According to r2SCAN, TlLaIn2Cl6 (R3) (remark: doubtful: it relaxed to a cell whose proportions differ from the given one's by over 8%) has a hole eff. mass (directional harmonic avg.) of 3.342 mₑ, a Voigt–Reuss–Hill shear modulus of 2.36 GPa, a polycrystalline Young's modulus (Hill) of 6.50 GPa, a C11 of 25.02 GPa and a C12 of 20.36 GPa.

According to PET-OMat-S (machine-learned potential), cadmium silicon arsenide (Amm2, #38) has an enthalpy of formation of 0.01 eV/atom. In the lab, CdSiAs2 (I-42d) shows a formation enthalpy of -0.193 eV/atom.